Simulation summary

HSE06 hybrid DFT gives a substitutional Pt atom neighboring a substitutional Se atom (PtSi–SeSi) in diamond cubic silicon (charge +1, spin 1/2, about C1 symmetry, nucleus: Si with 4 Si at 2.35 to 2.36 Å, 5.97 Å from the atom with the most spin) (remark: sensitive to the k-mesh; rough, as it's sensitive to the k-mesh; the isotropic part lacks core polarization) an isotropic HFCC of ²⁹Si of -22.7 MHz and a b(²⁹Si) (A∥ = a + 2b) of -3.57 MHz.
r²SCAN on HSE06 geometries gives a Cl-for-C substitution neighboring a Ga-for-Si substitution (ClC–GaSi) in 4H-silicon carbide in No. 186 (4H polytype, charge -1, spin 1/2, on the hexagonal site of C and the hexagonal site of Si, about C1 symmetry, nucleus: Si with 4 C at 1.89 Å and 1 Si at 2.63 Å, 2.63 Å from the atom with the most spin) (remark: rough, as it's sensitive to the k-mesh; the isotropic part lacks core polarization) an isotropic HFCC of ²⁹Si of -17.8 MHz and a b(²⁹Si) (A∥ = a + 2b) of -1.33 MHz.